the reaction cyclo[CH2CHCHCHCHCHCHCH]* → cyclo[CHCHCHCHCHCHCHCH]* + H* on Al/Cu-terminated η2-CuAl(001) (axes b < c < a) / harmonic transition-state theory on r²SCAN+rVV10//rev-vdW-DF2 (remark: the same calculation in rev-vdW-DF2 missed its lab check on barriers) / log10 of the forward rate constant in s⁻¹ (200 °C) 5.2 / log10 of the forward rate constant in s⁻¹ (300 °C) 6.7 / log10 of the forward rate constant in s⁻¹ (400 °C) 7.8 / log10 of the backward rate constant in s⁻¹ (300 °C, per site at unit coverages) 3.8
splitting of surface-bound HCOOH into surface-bound HCOO and H on the molybdenum (321) surface already carrying 2.4 cyclopentadienyl ligands per square nanometer, slab area 1.67 × 10⁻¹⁴ cm² per cell / harmonic transition-state theory on RPBE//rev-vdW-DF2 (remark: the layer has a lower arrangement that the search missed) / log10 of the forward rate constant in s⁻¹ (200 °C) 10.5 / log10 of the forward rate constant in s⁻¹ (300 °C) 11.0 / log10 of the forward rate constant in s⁻¹ (400 °C) 11.3 / log10 of the backward rate constant in s⁻¹ (300 °C, per site at unit coverages) -1.6
the reaction HfH(cyclo[CCHCHCHCH])* → Hf(cyclo[CCHCHCHCH])* + H* on Hf/N-terminated HfN(100) / harmonic transition-state theory on rev-vdW-DF2 (remark: this method missed its lab check on barriers) / log10 of the forward rate constant in s⁻¹ (200 °C) -0.5 / log10 of the forward rate constant in s⁻¹ (300 °C) 2.0 / log10 of the forward rate constant in s⁻¹ (400 °C) 3.7 / log10 of the backward rate constant in s⁻¹ (300 °C, per site at unit coverages) 10.0
the reaction Hf(N(CH3)2)(Cp)* → Hf(N(CH3)2)* + (Cp)* on Si-terminated HfSi(210) (axes b < c < a) / harmonic transition-state theory on r²SCAN+rVV10//rev-vdW-DF2 (remark: the same calculation in rev-vdW-DF2 missed its lab check on barriers; the saddle has no imaginary mode on a rigid slab; a much lower path may exist) / log10 of the forward rate constant in s⁻¹ (200 °C) -13.1 / log10 of the forward rate constant in s⁻¹ (300 °C) -8.6 / log10 of the forward rate constant in s⁻¹ (400 °C) -5.4 / log10 of the backward rate constant in s⁻¹ (300 °C, per site at unit coverages) 6.1
AlH₃I* → AlH₂I* + H* on Al/Cu-terminated θ-CuAl₂(101) / harmonic transition-state theory on RPBE//rev-vdW-DF2 (remark: no saddle was found on the path) / log10 of the forward rate constant in s⁻¹ (200 °C) 11.7 / log10 of the forward rate constant in s⁻¹ (300 °C) 12.0 / log10 of the forward rate constant in s⁻¹ (400 °C) 12.3 / log10 of the backward rate constant in s⁻¹ (300 °C, per site at unit coverages) 8.7
decomposition of SiH₃CH₃* to CH₃* + SiH₃* on CH₂CHCH₂-covered Co/Si-terminated CoSi(100) at 3.4 CH₂CHCH₂/nm², slab area 1.17 × 10⁻¹⁴ cm² per cell / harmonic transition-state theory on r²SCAN+rVV10//rev-vdW-DF2 (remark: the same calculation in rev-vdW-DF2 missed its lab check on clean surfaces' barriers; the layer rearranges into a higher form than its reference, and a lower one may exist; the slab's lower magnetic state isn't used) / log10 of the forward rate constant in s⁻¹ (200 °C) 0.5 / log10 of the forward rate constant in s⁻¹ (300 °C) 2.5 / log10 of the forward rate constant in s⁻¹ (400 °C) 3.9 / log10 of the backward rate constant in s⁻¹ (300 °C, per site at unit coverages) 4.9 / log10 of the reaction probability per collision from the gas (300 °C, if the layer doesn't block it) -6.6
the reaction MoNF5* + H* → MoNF4* + HF* on Mo/N-terminated β-Mo2N(001) / harmonic transition-state theory on rev-vdW-DF2 (remark: this method missed its lab check on barriers; the program warned about an electronic state; the path's real top is probably higher; only an estimate, as no saddle converged) / log10 of the forward rate constant in s⁻¹ (200 °C, per site at unit coverages) -1.5 / log10 of the forward rate constant in s⁻¹ (300 °C, per site at unit coverages) 1.0 / log10 of the forward rate constant in s⁻¹ (400 °C, per site at unit coverages) 2.8 / log10 of the backward rate constant in s⁻¹ (300 °C, per site at unit coverages) 1.2
the reaction Ir(MeCp)(cod)* + O* → Ir(cyclo[CCH2CH2CHCHCH2CH2CH])(MeCp)* + OH* on Ir(100), cod: 1,5-cyclooctadiene / harmonic transition-state theory on r²SCAN+rVV10//rev-vdW-DF2 (remark: the same calculation in rev-vdW-DF2 missed its lab check on barriers; a lower path, on which other bonds change too, may exist) / log10 of the forward rate constant in s⁻¹ (200 °C, per site at unit coverages) 7.1 / log10 of the forward rate constant in s⁻¹ (300 °C, per site at unit coverages) 8.1 / log10 of the forward rate constant in s⁻¹ (400 °C, per site at unit coverages) 8.8
reaction Al(CH3)2(Cp)* → Al(CH3)(Cp)* + CH3* on Al-terminated NiAl(100) / harmonic transition-state theory on r²SCAN+rVV10//rev-vdW-DF2 (remark: the same calculation in rev-vdW-DF2 missed its lab check on barriers; an adsorbate's ring lies on the surface, and has nearly left its metal) / log10 of the forward rate constant in s⁻¹ (200 °C) 8.1 / log10 of the forward rate constant in s⁻¹ (300 °C) 9.0 / log10 of the forward rate constant in s⁻¹ (400 °C) 9.6 / log10 of the backward rate constant in s⁻¹ (300 °C, per site at unit coverages) 6.0
CoCl₂* + SiI₃* → CoCl* + SiClI₃* on CoSi₂(110) (Co/Si termination) / harmonic transition-state theory on r²SCAN+rVV10//rev-vdW-DF2 (remark: the same calculation in rev-vdW-DF2 missed its lab check on barriers; close to its periodic image, so may depend on the cell's size; only an estimate, as no saddle converged) / log10 of the forward rate constant in s⁻¹ (200 °C, per site at unit coverages) 6.3 / log10 of the forward rate constant in s⁻¹ (300 °C, per site at unit coverages) 7.5 / log10 of the forward rate constant in s⁻¹ (400 °C, per site at unit coverages) 8.4 / log10 of the backward rate constant in s⁻¹ (300 °C, per site at unit coverages) 9.3
Ni(CH₂CHCH₂)₂* → Ni(CH₂CHCH₂)* + CH₂CHCH₂* step on the Ni/Si-terminated NiSi(010) slab (bulk axes ordered b < a < c) / harmonic transition-state theory on RPBE//rev-vdW-DF2 / log10 of the forward rate constant in s⁻¹ (200 °C) 10.9 / log10 of the forward rate constant in s⁻¹ (300 °C) 11.5 / log10 of the forward rate constant in s⁻¹ (400 °C) 11.9 / log10 of the backward rate constant in s⁻¹ (300 °C, per site at unit coverages) 1.7 / log10 of the reaction probability per collision from the gas (300 °C) 0.0
reaction Rh(hfac)(CO)₂* → Rh(CF₃C(O)CC(CF₃)O)(CO)₂* + H* on Rh(211) precovered with 4.5 Si per nm², 1.78 nm² cell, hfac: hexafluoroacetylacetonate / harmonic transition-state theory on rev-vdW-DF2 (remark: this method missed its lab check on clean surfaces' barriers; may be too fast, as any rise to the separated fragments isn't counted) / log10 of the forward rate constant in s⁻¹ (200 °C) 5.3 / log10 of the forward rate constant in s⁻¹ (300 °C) 6.7 / log10 of the forward rate constant in s⁻¹ (400 °C) 7.6 / log10 of the reaction probability per collision from the gas (300 °C) 0.0
the reaction AlH(acac)* → AlH* + acac* on Al-terminated Ni2Al3(10-11), acac: acetylacetonate / harmonic transition-state theory on optB88-vdW//rev-vdW-DF2 (remark: the same calculation in rev-vdW-DF2 missed its lab check on barriers) / log10 of the forward rate constant in s⁻¹ (200 °C) 2.5 / log10 of the forward rate constant in s⁻¹ (300 °C) 4.4 / log10 of the forward rate constant in s⁻¹ (400 °C) 5.7 / log10 of the backward rate constant in s⁻¹ (300 °C, per site at unit coverages) 5.4
ALD surface step Al(CH₃CH(CH₂)CH₃)F₂* → AlF₂* + CH₃CH(CH₂)CH₃* on the Al/Ru-terminated RuAl(110) slab / harmonic transition-state theory on rev-vdW-DF2 (remark: this method missed its lab check on barriers) / log10 of the forward rate constant in s⁻¹ (200 °C) 11.6 / log10 of the forward rate constant in s⁻¹ (300 °C) 11.8 / log10 of the forward rate constant in s⁻¹ (400 °C) 11.9 / log10 of the backward rate constant in s⁻¹ (300 °C, per site at unit coverages) 9.5 / log10 of the reaction probability per collision from the gas (300 °C) 0.0
*MoI₄ → *MoI₃ + *I on Mo₅Si₃(110) (Si-terminated) / harmonic transition-state theory on r²SCAN+rVV10//rev-vdW-DF2 (remark: the same calculation in rev-vdW-DF2 missed its lab check on barriers; it probably has a faster way to split; only an estimate, as no saddle converged) / log10 of the forward rate constant in s⁻¹ (200 °C) 10.0 / log10 of the forward rate constant in s⁻¹ (300 °C) 10.4 / log10 of the forward rate constant in s⁻¹ (400 °C) 10.7 / log10 of the backward rate constant in s⁻¹ (300 °C, per site at unit coverages) -11.1 / log10 of the reaction probability per collision from the gas (300 °C) 0.0
reaction OH* → H* + O* on Si/Ti-terminated C54-TiSi2(131) (axes a < b < c) / harmonic transition-state theory on r²SCAN+rVV10//rev-vdW-DF2 (remark: the same calculation in rev-vdW-DF2 missed its lab check on barriers; the surface itself rearranges) / log10 of the forward rate constant in s⁻¹ (200 °C) 3.5 / log10 of the forward rate constant in s⁻¹ (300 °C) 4.9 / log10 of the forward rate constant in s⁻¹ (400 °C) 5.9 / log10 of the backward rate constant in s⁻¹ (300 °C, per site at unit coverages) -0.4